DFT results

Calculations on Mg4Ir2B3 (C2/m, no. 12) with r2SCAN yield a total magnetic moment per atom of 0.00 Bohr magnetons per atom.
Calculations on the (30-1) V5C2 surface (C2/c, no. 15) with r2SCAN yield a specific surface energy of 2.96 J/m^2.
Calculations on a helium interstitial defect in Ru2O5 (C2/c, no. 15) with r2SCAN (remark: in a cell of 14 atoms) yield a binding energy of an extra helium atom to the host lattice of -1.30 eV and a volume occupied by a single inserted He atom of 6.2 Å^3.
With RPA on RPBE's orbitals, for r²SCAN's lowest face, we obtain for WNi3 (I4/mmm, no. 139) a surface energy in the random phase approximation of 2.77 J/m^2.
Calculations on IrNb9Se20 (P-1, no. 2) (scheme: MBD-FI, parts: layers) with HSE06+MBD-FI (on r²SCAN+rVV10's structures) yield a HSE06+MBD-FI exfoliation energy of 21.3 meV/Å².
With r2SCAN, we obtain for AlMo4Se8 (F-43m) a V/N of 20.7 Å³ per atom.
Calculations on Er2MgSe4 (Pnma, no. 62) with HSE06 (remark: 4f levels left out) yield a computed band-gap energy of 2.89 eV.
With r2SCAN, we obtain for Hf2HgN (Cmcm, no. 63) a V/N of 16.2 Å³ per atom.